rhombohedral Ta₇Mo intermetallic [R3̄m]
functional: SOGGA
electronic DOS in a window of about ±0.2 eV centered on the Fermi energy: 1.129 states/eV per atom